First-principles data

formula  space group  functional  result
tetragonal PdBi$_{2}$  -  r²SCAN  shear modulus μ 13 GPa; tensile modulus 37 GPa
K$_{3}$MnGa$_{2}$O$_{6}$(OH)$_{4}$  Cm, monoclinic  HSE06  computed min. direct gap 1.63 eV; bandgap calculated with spin–orbit coupling (SOC) 1.53 eV